DFT results

According to LAK on r²SCAN geometries, an O atom (bonded to 2 Ga and 2 Zn; to 2 Ga and 1 Zn without the defect; 3.15 Å from the defect) at interstitial H (charge +1; as a hydroxyl; nearest metals Zn at 2.5 Å, Ga at 2.5 Å, Zn at 2.5 Å, Ga at 2.7 Å and Zn at 3.0 Å) in low-density non-crystalline InGaZnO4 (mass density 5.53 g/cm³) (remark: such values missed their lab check; a learned potential made the glass; the sign means little, as η is near 1) has a quadrupole coupling C_Q of ¹⁷O of 3.99 MHz.